Calculated properties

r2SCAN+rVV10 with HSE06 band edges run on R-3c Fe2O3(0001) on P-3c1 Mg4Ta2O9(0001) finished: ΔE_v (Fe2O3 relative to Mg4Ta2O9) = 1.40 eV, ΔE_c (Fe2O3 relative to Mg4Ta2O9) = -1.05 eV
r2SCAN+rVV10 with HSE06 band edges run on cubic LiI(100)/orthorhombic FeAs2(101) finished: ΔE_v (LiI relative to FeAs2) = -1.86 eV, ΔE_c (LiI relative to FeAs2) = 1.78 eV
r2SCAN+rVV10 with HSE06 band edges run on Fm-3m BaO(100) on Pca21 Bi2MoO6(110), fit 2 finished: ΔE_v (BaO relative to Bi2MoO6) = 1.27 eV, ΔE_c (BaO relative to Bi2MoO6) = 1.45 eV
r2SCAN+rVV10 with HSE06 band edges run on Fm-3m CaTe(100) on Pnna GeAsSe(001) finished: ΔE_v (CaTe relative to GeAsSe) = 1.31 eV, ΔE_c (CaTe relative to GeAsSe) = 1.06 eV
r2SCAN+rVV10 with HSE06 band edges run on tetragonal SnO2(100)/cubic TlBr(110), fit 2 finished: ΔE_v (SnO2 relative to TlBr) = -2.20 eV, ΔE_c (SnO2 relative to TlBr) = -1.20 eV
r2SCAN+rVV10 with HSE06 band edges run on Fm-3m LiCl(100) on Fm-3m NaF(100) finished: ΔE_v (LiCl relative to NaF) = 1.44 eV, ΔE_c (LiCl relative to NaF) = 0.495 eV
r2SCAN+rVV10 with HSE06 band edges run on rhombohedral CdCl2(0001)/tetragonal AlGaAs2(112) [zincblende (110)] finished: ΔE_v (CdCl2 relative to AlGaAs2) = -3.38 eV, ΔE_c (CdCl2 relative to AlGaAs2) = -0.264 eV
r2SCAN+rVV10 with HSE06 band edges run on cubic BaO(100)/orthorhombic Rb2PtS2(001) finished: ΔE_v (BaO relative to Rb2PtS2) = -0.703 eV, ΔE_c (BaO relative to Rb2PtS2) = 0.114 eV
r2SCAN+rVV10 with HSE06 band edges run on trigonal MgI2(0001)/hexagonal CdSe(10-10) finished: ΔE_v (MgI2 relative to CdSe) = -0.970 eV, ΔE_c (MgI2 relative to CdSe) = 1.71 eV
r2SCAN+rVV10 with HSE06 band edges run on F-43m InSb(100) on Fm-3m LiI(100) finished: ΔE_v (InSb relative to LiI) = 2.14 eV, ΔE_c (InSb relative to LiI) = -2.73 eV
r2SCAN+rVV10 with HSE06 band edges run on Fm-3m CaS(100) on P-43m Cu3TaS4(100) finished: ΔE_v (CaS relative to Cu3TaS4) = 0.431 eV, ΔE_c (CaS relative to Cu3TaS4) = 0.979 eV
r2SCAN+rVV10 with HSE06 band edges run on cubic AlSb(111)A/rhombohedral Sb2Te3(0001), fit 2 finished: ΔE_v (AlSb relative to Sb2Te3) = 0.477 eV, ΔE_c (AlSb relative to Sb2Te3) = 1.82 eV